Calculated properties

| crystal | symmetry | case | method | remark | result |
|---|---|---|---|---|---|
| IrO₂ | #136 | chlorine in an interstitial position, other low-energy position, Cl in place of a host O pushed off-site, Cl neighbors Ir ×3 and O ×5, Cl offset 0.38 Å from the nearest regular O lattice site | RPBE on rescaled r2SCAN geometries | not checked against measurements | energy above the r2SCAN ground-state configuration (Cl coordinated by 3 Ir and 2 O, host O displaced from its lattice position, ZPE not included) 0.04 eV |
| Cu | #225 | bromine in an interstitial position, other low-lying configuration, Br substitutes for a kicked-out Cu, 9 Cu nearest neighbours, distorted Cu sublattice, 0.53 Å off the nearest ideal Cu site | r2SCAN+rVV10 on rescaled r2SCAN geometries | not checked against measurements; the small cell strains the interstitial, raising its energy | energy above the r2SCAN most stable configuration, 6-fold Cu-coordinated Br with host Cu shifted from its lattice positions, ZPE not included 0.08 eV |
| TiSi₂ | #70 | phosphorus in an interstitial position, other low-energy position, P in place of a host Si pushed off-site, P neighbors Ti ×5 and Si ×6, P offset 0.00 Å from the nearest regular Si lattice site | PBEsol on rescaled r2SCAN geometries | not checked against measurements; the lowest interstitial has a host atom off its site, which may take a high barrier to reach | energy above the r2SCAN ground-state configuration (P coordinated by 5 Ti and 9 Si, host Si displaced from its lattice position, ZPE not included) 0.01 eV |
| MoN | #62 | boron in an interstitial position, another low-lying site, B displaces N and occupies its site, adjacent to 6 Mo (host N off the lattice sites), 0.07 Å from the nearest ideal N site | PBEsol on rescaled r2SCAN geometries | not checked against measurements | energy above the r2SCAN most stable configuration, 1-fold N-coordinated B with host N shifted from its lattice positions, ZPE not included -0.20 eV |
| Ni₃Al | #221 | iodine in an interstitial position, another low site, I takes a site of Al and pushes that atom out, I next to 12 Ni, one Al atom moved from its own site to a site of Ni, host Ni displaced off the lattice sites, 0.04 Å from the nearest ideal Al site | PBEsol on rescaled r2SCAN geometries | not checked against measurements; run without spin, though r2SCAN would give the crystal moments; the lowest interstitial has a host atom off its site, which may take a high barrier to reach; the small cell strains the interstitial, raising its energy | relative energy (above r2SCAN's most stable site, which has I next to 12 Ni, one Al atom moved from its own site to a site of Ni, host Ni displaced off the lattice sites; without zero-point energy) 0.06 eV |
| Ni3Si | Pm-3m | interstitial Ar, another low site, Ar takes a site of Si and pushes that atom out, Ar next to 10 Ni and 2 Si, host Si displaced off the lattice sites, 0.53 Å from the nearest ideal Si site | r2SCAN+rVV10 on rescaled r2SCAN geometries | not checked against measurements; the lowest interstitial has a host atom off its site, which may take a high barrier to reach; the small cell strains the interstitial, raising its energy | energy relative to r2SCAN's most stable site (Ar next to 11 Ni and 1 Si, one Si atom moved onto a site of Ni, host Ni displaced off the lattice sites), without zero-point energy 0.07 eV |
| Mo₂C | #60 | sulfur in an interstitial position, other low-energy position, S in place of a host C pushed off-site, S neighbors Mo ×6 and C ×1, S offset 0.47 Å from the nearest regular C lattice site | PBEsol on rescaled r2SCAN geometries | not checked against measurements; the lowest interstitial has a host atom off its site, which may take a high barrier to reach | energy above the r2SCAN most stable configuration, 6-fold Mo-coordinated S with host C shifted from its lattice positions, ZPE not included 0.03 eV |
| ZrB₂ | #191 | oxygen in an interstitial position, additional low-lying site, O in 1-fold B coordination, offset by 1.29 Å from the nearest unrelaxed B position | PBEsol on rescaled r2SCAN geometries | not checked against measurements | energy relative to the most stable r2SCAN site (O with 2 B neighbors) excluding zero-point energy 0.08 eV |